Relaxed structures from a DFT study of these cases:
- the etch step (*Ge)2(*GeF)GeF + F2(g) → (*Ge)(*GeF)GeF2 + *GeF (F2 breaking the Ge-Ge back bond) on Ge(100)-(2×1), with one F on each dimer atom
- the etch step F2(g) → F (on a further Ge and a further Ge) + F (on the site's neighbour Ge), with the surface's Ge-Ge parted (the first reaction of F2 near the Ge-Ge back bond of (*Ge)2(*GeF)GeF) on Ge(100)-(2×1), with one F on each dimer atom

They can include metastable forms, forms that only their symmetry keeps from distorting, and reference structures, such as a clean host or a free molecule. Many lattices were held, and may come from another functional. Learned potentials proposed many of the starting structures, and made any amorphous part.

A slab (10 F, 56 Ge and 16 H atoms), relaxed in r2SCAN+rVV10 with the first 32 atoms held:
82
Lattice="11.3135 0 0 0 11.3135 0 0 0 27.5" pbc="T T F"
H 3.677 0.849 6.007
H 9.331 0.846 6
H 4.808 1.98 6.007
H 10.467 1.982 6
H 0.846 3.674 6
H 6.505 3.677 6.007
H 1.982 4.811 6
H 7.637 4.808 6.007
H 3.674 6.503 6
H 9.334 6.505 6.007
H 4.811 7.639 6
H 10.465 7.637 6.007
H 0.849 9.334 6.007
H 6.503 9.331 6
H 1.98 10.465 6.007
H 7.639 10.467 6
Ge 2.828 0 6.937
Ge 8.485 0 6.937
Ge 0 2.828 6.937
Ge 5.657 2.828 6.937
Ge 2.828 5.657 6.937
Ge 8.485 5.657 6.937
Ge 0 8.485 6.937
Ge 5.657 8.485 6.937
Ge 1.414 1.414 8.352
Ge 7.071 1.414 8.352
Ge 4.243 4.243 8.352
Ge 9.899 4.243 8.352
Ge 1.414 7.071 8.352
Ge 7.071 7.071 8.352
Ge 4.243 9.899 8.352
Ge 9.899 9.899 8.352
Ge 11.296 0.016 9.762
Ge 2.813 2.846 9.765
Ge 8.502 2.811 9.764
Ge 0.022 5.638 9.761
Ge 5.635 5.676 9.761
Ge 2.844 8.468 9.765
Ge 8.469 8.502 9.763
Ge 5.674 11.297 9.762
Ge 4.245 1.416 11.114
Ge 7.064 4.242 11.106
Ge 9.906 7.072 11.106
Ge 1.414 9.899 11.113
Ge 9.901 1.415 11.241
Ge 1.419 4.245 11.247
Ge 4.237 7.069 11.246
Ge 7.069 9.898 11.241
Ge 2.829 0.001 12.495
Ge 5.651 2.837 12.502
Ge 8.484 5.658 12.475
Ge 0.007 8.478 12.5
Ge 8.485 0.001 12.689
Ge 0.007 2.827 12.693
Ge 2.829 5.657 12.714
Ge 5.649 8.486 12.692
Ge 1.471 1.367 14.034
Ge 7.021 1.463 14.022
Ge 9.847 4.295 14.007
Ge 7.121 7.02 14.005
Ge 4.187 9.949 14.033
Ge 9.951 9.852 14.019
Ge 4.297 4.197 14.054
Ge 1.363 7.119 14.058
Ge 7.978 3.342 15.249
Ge 6.212 5.13 15.249
Ge 8.991 7.974 15.244
Ge 5.14 0.519 15.262
Ge 3.357 2.303 15.277
Ge 10.756 6.186 15.251
Ge 2.303 9.014 15.28
Ge 0.518 10.796 15.261
F 5.583 0.082 16.885
F 2.93 2.703 16.914
F 8.417 2.92 16.878
F 5.895 5.582 16.906
F 3.535 5.69 16.941
F 11.072 5.739 16.91
F 8.553 8.406 16.869
F 2.731 8.625 16.92
F 0.072 11.236 16.883
F 2.116 5.652 16.951

A slab (10 F, 56 Ge and 16 H atoms), relaxed in r2SCAN+rVV10 with the first 32 atoms held:
82
Lattice="11.3135 0 0 0 11.3135 0 0 0 27.5" pbc="T T F"
H 3.677 0.849 6.007
H 9.331 0.846 6
H 4.808 1.98 6.007
H 10.467 1.982 6
H 0.846 3.674 6
H 6.505 3.677 6.007
H 1.982 4.811 6
H 7.637 4.808 6.007
H 3.674 6.503 6
H 9.334 6.505 6.007
H 4.811 7.639 6
H 10.465 7.637 6.007
H 0.849 9.334 6.007
H 6.503 9.331 6
H 1.98 10.465 6.007
H 7.639 10.467 6
Ge 2.828 0 6.937
Ge 8.485 0 6.937
Ge 0 2.828 6.937
Ge 5.657 2.828 6.937
Ge 2.828 5.657 6.937
Ge 8.485 5.657 6.937
Ge 0 8.485 6.937
Ge 5.657 8.485 6.937
Ge 1.414 1.414 8.352
Ge 7.071 1.414 8.352
Ge 4.243 4.243 8.352
Ge 9.899 4.243 8.352
Ge 1.414 7.071 8.352
Ge 7.071 7.071 8.352
Ge 4.243 9.899 8.352
Ge 9.899 9.899 8.352
Ge 11.292 0.022 9.755
Ge 2.81 2.846 9.772
Ge 8.494 2.825 9.774
Ge 0 5.653 9.774
Ge 5.657 5.655 9.76
Ge 2.856 8.466 9.761
Ge 8.488 8.488 9.757
Ge 5.665 11.295 9.762
Ge 4.236 1.407 11.131
Ge 7.113 4.29 11.15
Ge 1.394 9.882 11.09
Ge 9.904 1.42 11.239
Ge 1.414 4.259 11.248
Ge 9.831 7.016 11.153
Ge 4.268 7.07 11.231
Ge 7.084 9.899 11.216
Ge 5.661 2.853 12.479
Ge 11.273 8.487 12.453
Ge 2.759 11.305 12.509
Ge 8.46 0.019 12.678
Ge 11.305 2.848 12.698
Ge 2.863 5.669 12.699
Ge 8.296 5.824 12.656
Ge 5.729 8.437 12.685
Ge 9.801 4.341 13.934
Ge 4.444 10.159 13.862
Ge 7.074 1.555 14.023
Ge 4.331 4.219 14.032
Ge 1.304 7.104 13.977
Ge 9.887 9.828 13.982
Ge 1.478 1.402 14.055
Ge 6.855 7.346 14.601
Ge 10.771 6.13 15.231
Ge 5.222 0.655 15.299
Ge 3.37 2.359 15.294
Ge 8.009 3.424 15.275
Ge 0.31 10.946 15.271
Ge 6.16 5.133 15.381
Ge 9.079 7.978 15.376
F 3.509 9.313 15.369
Ge 1.703 8.886 15.603
F 5.98 8.474 15.735
F 11.087 0.154 16.838
F 0.011 5.677 16.819
F 5.57 0.082 16.895
F 2.901 2.761 16.916
F 8.449 2.927 16.883
F 5.596 5.205 17.029
F 9.074 8.552 17.021
F 1.834 8.394 17.243

A slab (10 F, 56 Ge and 16 H atoms), relaxed in r2SCAN+rVV10 with the first 32 atoms held:
82
Lattice="11.3135 0 0 0 11.3135 0 0 0 27.5" pbc="T T F"
H 3.677 0.849 6.007
H 9.331 0.846 6
H 4.808 1.98 6.007
H 10.467 1.982 6
H 0.846 3.674 6
H 6.505 3.677 6.007
H 1.982 4.811 6
H 7.637 4.808 6.007
H 3.674 6.503 6
H 9.334 6.505 6.007
H 4.811 7.639 6
H 10.465 7.637 6.007
H 0.849 9.334 6.007
H 6.503 9.331 6
H 1.98 10.465 6.007
H 7.639 10.467 6
Ge 2.828 0 6.937
Ge 8.485 0 6.937
Ge 0 2.828 6.937
Ge 5.657 2.828 6.937
Ge 2.828 5.657 6.937
Ge 8.485 5.657 6.937
Ge 0 8.485 6.937
Ge 5.657 8.485 6.937
Ge 1.414 1.414 8.352
Ge 7.071 1.414 8.352
Ge 4.243 4.243 8.352
Ge 9.899 4.243 8.352
Ge 1.414 7.071 8.352
Ge 7.071 7.071 8.352
Ge 4.243 9.899 8.352
Ge 9.899 9.899 8.352
Ge 11.296 0.018 9.76
Ge 2.812 2.845 9.764
Ge 8.501 2.814 9.765
Ge 0.017 5.639 9.761
Ge 5.64 5.676 9.762
Ge 2.848 8.468 9.764
Ge 8.466 8.502 9.764
Ge 5.674 11.295 9.762
Ge 4.244 1.413 11.112
Ge 7.07 4.247 11.113
Ge 9.895 7.067 11.107
Ge 1.418 9.903 11.106
Ge 9.898 1.413 11.241
Ge 1.416 4.244 11.242
Ge 4.25 7.073 11.245
Ge 7.066 9.897 11.246
Ge 5.658 2.829 12.494
Ge 8.477 5.665 12.502
Ge 0.001 8.485 12.476
Ge 2.834 11.309 12.498
Ge 8.479 0.001 12.692
Ge -0.001 2.828 12.689
Ge 2.838 5.656 12.691
Ge 5.659 8.484 12.713
Ge 1.468 1.369 14.021
Ge 7.016 1.463 14.032
Ge 4.3 4.195 14.027
Ge 9.846 4.289 14.02
Ge 1.365 7.122 14.009
Ge 9.952 9.849 14.01
Ge 4.189 9.947 14.05
Ge 7.126 7.025 14.058
Ge 10.808 6.166 15.246
Ge 0.51 10.803 15.248
Ge 5.131 0.527 15.273
Ge 3.35 2.313 15.259
Ge 7.965 3.347 15.264
Ge 6.181 5.131 15.276
Ge 9.045 7.956 15.253
Ge 2.276 9.014 15.251
F 5.564 0.132 16.91
F 2.913 2.75 16.884
F 8.408 2.913 16.888
F 5.742 5.53 16.911
F 11.243 5.737 16.873
F 8.725 8.396 16.912
F 4.957 8.476 16.933
F 6.377 8.506 16.937
F 2.6 8.573 16.909
F 0.073 11.233 16.875

A slab (10 F, 56 Ge and 16 H atoms), relaxed in r2SCAN+rVV10 with the first 32 atoms held:
82
Lattice="11.3135 0 0 0 11.3135 0 0 0 27.5" pbc="T T F"
H 3.677 0.849 6.007
H 9.331 0.846 6
H 4.808 1.98 6.007
H 10.467 1.982 6
H 0.846 3.674 6
H 6.505 3.677 6.007
H 1.982 4.811 6
H 7.637 4.808 6.007
H 3.674 6.503 6
H 9.334 6.505 6.007
H 4.811 7.639 6
H 10.465 7.637 6.007
H 0.849 9.334 6.007
H 6.503 9.331 6
H 1.98 10.465 6.007
H 7.639 10.467 6
Ge 2.828 0 6.937
Ge 8.485 0 6.937
Ge 0 2.828 6.937
Ge 5.657 2.828 6.937
Ge 2.828 5.657 6.937
Ge 8.485 5.657 6.937
Ge 0 8.485 6.937
Ge 5.657 8.485 6.937
Ge 1.414 1.414 8.352
Ge 7.071 1.414 8.352
Ge 4.243 4.243 8.352
Ge 9.899 4.243 8.352
Ge 1.414 7.071 8.352
Ge 7.071 7.071 8.352
Ge 4.243 9.899 8.352
Ge 9.899 9.899 8.352
Ge 5.658 0.017 9.747
Ge 11.292 0.018 9.763
Ge 2.816 2.848 9.773
Ge 8.492 2.812 9.769
Ge 0.034 5.631 9.772
Ge 5.638 5.669 9.764
Ge 2.849 8.453 9.764
Ge 8.471 8.5 9.754
Ge 4.243 1.429 11.14
Ge 7.034 4.217 11.127
Ge 9.896 7.057 11.107
Ge 1.411 9.886 11.095
Ge 9.896 1.423 11.245
Ge 7.086 9.952 11.175
Ge 1.45 4.251 11.279
Ge 4.25 7.057 11.256
Ge 8.466 5.628 12.482
Ge 0.011 8.46 12.486
Ge 2.809 11.304 12.479
Ge 5.657 2.819 12.574
Ge 5.642 8.589 12.59
Ge 11.306 2.842 12.697
Ge 8.486 11.303 12.689
Ge 2.887 5.64 12.781
Ge 7.235 7.251 13.841
Ge 1.419 1.328 13.999
Ge 9.838 4.314 14.035
Ge 1.37 7.117 14.047
Ge 9.973 9.842 14.007
Ge 4.188 9.961 14.01
Ge 7.029 1.413 14.065
Ge 4.285 4.105 14.174
F 6.044 6.384 14.875
Ge 5.116 0.489 15.309
Ge 3.264 2.198 15.293
Ge 8.12 3.192 15.347
Ge 10.795 6.183 15.29
Ge 9.046 8.001 15.297
Ge 2.318 9.006 15.258
Ge 0.521 10.775 15.254
Ge 5.98 4.311 15.984
F 8.862 2.523 16.773
F 2.659 2.636 16.861
F 5.482 2.84 16.866
F 11.207 5.725 16.913
F 8.503 8.445 16.883
F 2.76 8.573 16.882
F 0.057 11.198 16.873
F 5.556 11.214 16.878
F 5.943 5.427 17.289
